Calculated properties

Q: What does PBEsol give for MnCoIrGe (No. 216)?
A: The conductivity spin polarization (σ_maj − σ_min)/(σ_maj + σ_min) is 100 %.